r2SCAN predicts that S on O's site next to Sn on Ga's site in β-Ga2O3 [C2/m] has a metastable (+3/+2) thermodynamic transition level above the valence band edge of 0.59 eV and a metastable (+2/+1) thermodynamic transition level above the valence band edge of -0.10 eV.

DD-RSH-CAM predicts that O vacancy in Bi2O3 [P21/c] (site 4e at 0.22 0.56 0.57) has a (+2/0) thermodynamic transition level above the valence band edge of 2.53 eV, a (+2/0) thermodynamic transition level below the conduction band edge of 1.37 eV, a (0/-2) thermodynamic transition level above the valence band edge of 3.03 eV and a (0/-2) thermodynamic transition level below the conduction band edge of 0.87 eV.